Cccm SrGa2Te4(010) on P63/mmc InSe(0001) was studied in r²SCAN+rVV10, where its work of interfacial separation equals 0.254 J m-2, its minimum distance across the interface d_min equals 3.33 angstrom and its interface dipole equals -0.128 eV. Fm-3m Cu(100) on I4/mmm Sr4As2O(001) was studied in r²SCAN+rVV10 (remark: this method failed a lab check: work of separation), where its work of interfacial separation equals 1.26 J m-2. a SrHfO₃(001)/SnO₂(100) junction was studied in r²SCAN+rVV10 with HSE06 band edges, where its valence band offset of SrHfO₃ with respect to SnO₂ equals 0.290 eV and its conduction band offset of SrHfO₃ with respect to SnO₂ equals 3.18 eV. Within an optimally tuned hybrid (PBE-based), aluminate sodalite Al₆Cd₄O₁₂Te is found to have a SR exact-exchange weight from optimal tuning of 39.1 % and a spatial spread of the Wannier orbital on which the hybrid functional is tuned of 3.13 Å². Within r²SCAN+rVV10, Pnma PdSi(011) on Cmcm InVO4(011) is found to have a minimum distance across the interface d_min of 1.63 angstrom and an interface dipole of -1.17 eV. Within r²SCAN+rVV10 with HSE06 band edges, Cs₂PtCl₆(111) contacted by Ti₂AlC(0001) (remark: this method failed a lab check: a barrier's change between two metals on one substrate) is found to have an n-type Schottky barrier height of 0.972 eV and a p-type Schottky barrier height of 2.18 eV. orthorhombic N₄ThY₃ in Cmmm, orthorhombic was studied in DFT-r2SCAN, where its atomic volume equals 15.4 Å3/atom. Within r²SCAN+rVV10, the TaN-terminated Ta₂N(1̄21̄1)/Tl(0001) interface is found to have a work of separation (WoS) of 1.72 J m-2, a work of adhesion (capped at twice the metal surface energy) of 0.938 J m-2, a contact angle of 0 ° and an equilibrium interface separation deq of 2.46 angstrom.